DFT results

crystal, space group, theory, result, expt.
In8As7Sb, R3, SevenNet-0 (machine-learned potential), lowest optical phonon at the zone centre (negative if imaginary) 36.60 cm⁻¹, -
MgBi2O6, "P-31m, no. 162", MACE-MPA-0 (machine-learned potential), lowest optical phonon at the zone centre (negative if imaginary) 40.38 cm⁻¹, -
WNi3, "P6_3/mmc, no. 194", GGA-PBEsol, lowest optical phonon at the zone centre (negative if imaginary) 99.27 cm⁻¹; reflectance at 589 nm 65.51 %; extinction coefficient at 589 nm 4.677; refractive index at 193 nm 1.079; extinction coefficient at 193 nm 2.257, -
Ag3In2, "C2/m, no. 12", GGA-PBEsol, lowest optical phonon at the zone centre (negative if imaginary) -29.85 cm⁻¹, -
W3MoO12, Pmmm, PET-MAD-S 1.6 (machine-learned potential), lowest optical phonon at the zone centre (negative if imaginary) -334.4 cm⁻¹, -
ordered RuAs1.5P0.5, "Pm, no. 6", GGA-PBEsol, lowest optical phonon at the zone centre (negative if imaginary) 131.7 cm⁻¹, -
C2N2Te3, "Pnma, no. 62", rVV10, lowest optical phonon at the zone centre (negative if imaginary) 23.77 cm⁻¹, -
VHf2TaSi4, "Pmmm, no. 47", PET-OMAD-S (machine-learned potential), lowest optical phonon at the zone centre (negative if imaginary) -81.58 cm⁻¹, -
lanthanum lutetium oxide, "P3m1, no. 156", MACE-MPA-0 (machine-learned potential), lowest optical phonon at the zone centre (negative if imaginary) 81.33 cm⁻¹, -
Ag2Ni, P-3m1, GGA-PBEsol, lowest optical phonon at the zone centre (negative if imaginary) 71.64 cm⁻¹; refractive index at 589 nm 2.338; refractive index at 193 nm 1.188; extinction coefficient at 193 nm 1.522, -
LiNO3, R-3c, GGA-PBEsol, lowest optical phonon at the zone centre (negative if imaginary) 132.4 cm⁻¹; mean electronic relative permittivity 2.714; long-wavelength refractive index (mean over directions) 1.647; birefringence (extraordinary less ordinary index) -0.283, "refractive index 1.435 (trigonal, at 589 nm, least principal value)"
Rh7Cd, "Fm-3m, no. 225", GFN1-xTB (tight binding), lowest optical phonon at the zone centre (negative if imaginary) 80.05 cm⁻¹, -
Rb2PdNiH6, "P-3m1, no. 164", MACE-MPA-0 (machine-learned potential), lowest optical phonon at the zone centre (negative if imaginary) 47.92 cm⁻¹, -
In2BiO5, "C2/c, no. 15", MACE-MPA-0 (machine-learned potential), lowest optical phonon at the zone centre (negative if imaginary) 74.38 cm⁻¹, -
Ba2CaAu, Pmmn, PET-OMAD-S (machine-learned potential), lowest optical phonon at the zone centre (negative if imaginary) 15.74 cm⁻¹, -
Zn3SSeTe, Imm2, Stillinger-Weber (force field), lowest optical phonon at the zone centre (negative if imaginary) 88.56 cm⁻¹, -